Calculated properties

| crystal | case | functional | remark | lg(k_des/s⁻¹), molecular desorption, T = 150 °C |
|---|---|---|---|---|
| amorphous HfO2 with 6.7 OH per nm² | trimethylindium adsorbed on a full inhibitor layer of (dimethylamino)trimethylsilane (bound by SiMe3(NMe2) + H* → SiC3H9* + C2H7N; 2.5 per nm²), 1.19 nm² cell | transition-state theory on HSE06-D3(BJ)//r2SCAN+rVV10 | not checked against measurements; one patch of a glass that a learned potential made; with estimated vibrations | 11.4 |